DFT results

Crystal & System & Functional & Remark & Result \\
\hline
Si$_{0.5}$Ge$_{0.5}$(100), with OH on each dimer's Si and H on its Ge, on alternate sides of the row & band of the Ge-H stretch of GeH bonded to three Si (one mode per cell) at the reacting site after the step O-H* + SiMe3(NMe2) → O-SiMe3* + HNMe2, A$_{cell}$ = 1.2 nm² & rev-vdW-DF2 & one random arrangement of the alloy; the product may have lower forms & ω$_{harm}$ 1995 cm⁻¹ \\
wurtzite GaN & F–Ca complex ($\mathrm{F_{i}}$–$\mathrm{Ca_{Ga}}$), charge -1, C1 symmetry, local vibrational mode: the 3rd highest of 9, mostly of atoms other than the defect's F & RPBE at r2SCAN's lattice & may lie within the host's longitudinal optical band & harmonic vibrational wavenumber 800 cm⁻¹ \\
hydroxylated monoclinic HfO2(-111), with 2.3 terminal OH and 2.3 bridging OH per nm² & band of the bend of OH bonded to Hf (one mode per cell) at the reacting site before the step O-H* + Si2Cl6 → O-Si(SiCl3)Cl2* + HCl (SiCl3 = trichlorosilyl), 1.3 nm² cell & rev-vdW-DF2 & such values missed their lab check in r2SCAN+rVV10 & ω$_{harm}$ 682 cm⁻¹ \\
β-Si$_3$N$_4$(0001) functionalized with NH$_2$ at 6.0/nm² and NH at 6.0/nm² & band of the N-H stretch of weakly hydrogen-bonded NH bonded to two Si (one mode per cell) at the reacting site after the step Ru(dmbd)(CO)3 → Ru(dmbd)(CO)2* + CO (dmbd = 2,3-dimethylbutadiene), A$_{cell}$ = 1.5 nm² & rev-vdW-DF2 & such values missed their lab check in r2SCAN+rVV10; the product may have lower forms & ω$_{harm}$ 3338 cm⁻¹ \\
bare Ru(0001) surface & band of the antisymmetric deformation of CH3 bonded to Si (the lower in wavenumber of 2 such; one mode per cell) at the reacting site after the step SiMe3* → SiMe2* + Me* (earlier: SiMe3(NMe2) dissociates at its bond to NMe2), A$_{cell}$ = 1.0 nm² & r2SCAN+rVV10 & such values missed their lab check in r2SCAN+rVV10; the product may have lower forms & ω$_{harm}$ 1348 cm⁻¹; harmonic wavenumber after deuteration (H → D) 970 cm⁻¹ \\
bare Ir(111) surface & band of the C-H stretch of CH3 bonded to O (the highest in wavenumber of 3 such; one mode per cell) at the reacting site before the step OMe* + H* → MeOH (earlier: MeOH dissociates at a bond to H), A$_{cell}$ = 1.0 nm² & rev-vdW-DF2 & such values missed their lab check in r2SCAN+rVV10 & ω$_{harm}$ 2952 cm⁻¹ \\
Q³ α-cristobalite SiO$_2$(101) surface (4.9 SiOH nm⁻²) & band of the symmetric C-H stretch of CH3 bonded to Si (3 modes per cell) at the reacting site before the step O-SiMe3* + [AlMe2(OiPr)]2 → O-Al2Me3(OiPr)2* + SiMe4 (earlier: SiMe3(NMe2) binds at O-H and loses NMe2 as HNMe2), A$_{cell}$ = 1.6 nm² & rev-vdW-DF2 & such values missed their lab check in r2SCAN+rVV10 & intensity-weighted ⟨ν̃_harm⟩ 2931 cm⁻¹ \\
2H-MoS$_2$ & Ti–N complex ($\mathrm{Ti_{Mo}}$–$\mathrm{N_{S}}$), 2H polytype, at the measured lattice, charge -1, Cs symmetry, local vibrational mode: the 2nd highest of 5, mainly a stretch of Ti-N & RPBE & - & harmonic vibrational wavenumber 559 cm⁻¹ \\
sapphire (Al$_2$O$_3$) & Si–La complex ($\mathrm{Si_{Al}}$–$\mathrm{La_{Al}}$), charge -1, C1 symmetry, further mode above the host's phonon bands: the only one, largest on an O with 3 Al as neighbours & DFT (r2SCAN) & - & harmonic vibrational wavenumber 945 cm⁻¹ \\
bare Co(0001) & band of the Co-O stretch of O bonded to three Co and Mo (mixed with the Mo-O stretch of O bonded to three Co and Mo; one mode per cell) at the reacting site after the step MoOCl4 → MoOCl3* + Cl*, 0.8 nm² cell & DFT (PBEsol) & such values missed their lab check in r2SCAN+rVV10; the product may have lower forms & ω$_{harm}$ 555 cm⁻¹ \\
bare Mo(110) & band of the C-H stretch of CH2 bonded to three Mo (the lower in wavenumber of 2 such; one mode per cell) at the reacting site after the step Me* → CH2* + H* (earlier: Me is adsorbed alone), 1.1 nm² cell & r2SCAN+rVV10 & such values missed their lab check in r2SCAN+rVV10; the product may have lower forms & ω$_{harm}$ 2462 cm⁻¹; anharmonic frequency (Morse estimate) 2328 cm⁻¹; harmonic wavenumber after deuteration (H → D) 1799 cm⁻¹ \\
monoclinic ZrO$_2$ & Si–Si complex ($\mathrm{Si_{Zr}}$–$\mathrm{Si_{Zr}}$), charge +1, C1 symmetry, local vibrational mode: the 3rd highest of 3, mainly a stretch of O-Si & HSE06 at r2SCAN's lattice & its lab check passed, but had no case like this & harmonic vibrational frequency (72-site supercell, single k-point) 892 cm⁻¹ \\